Task: estimate the PBE0@PBE result for the (110) surface of AlInGaPSb2 (C2221) (11.5 Å film).
Answer: calculated band gap 1.94 eV

Q: What does DFT-PBEsol give for the (010) surface of Zr2SiGe (P21/m) (7.7 Å film)?
A: The density of states within about 0.2 eV of the Fermi level is 0.516 states/eV per atom.

Task: estimate the PW91 result for the (010) surface of InGaAsP (Pmc21) (21.5 Å film) (remark: doubtful: it includes the strain energy of another functional's geometry).
Answer: surface energy 0.48 J/m2

Q: What does DFT-PBE give for the 3C-CSi (1 1 0) surface (slab thickness 15.5 Å, H-passivated)?
A: The electron affinity is 3.37 eV.

Q: What does PBE+D3(BJ) give for a (110)-oriented slab of O₂Si (t ≈ 12 Å, outermost O atoms replaced with S)?
A: The ionization potential is 7.11 eV.

Task: estimate the DFT-PBE result for monoclinic C₃Hf₂V (C2/m).
Answer: formation energy -0.71 eV/atom

Task: estimate the DFT-PBEsol result for a Zn_In center in a sheet of InTe (1-in-18 replacement).
Answer: substitution energy 0.72 eV

Measurements on unstrained AlN (P63mc) find a band gap of 6.0 eV (direct).
Task: estimate the HSE06@PBE result for wurtzite AlN (P6₃mc) (at a (0001) biaxial strain of +0.75%).
Answer: calculated widest gap near the Fermi level 5.366 eV and calculated gap between filled and empty levels 5.366 eV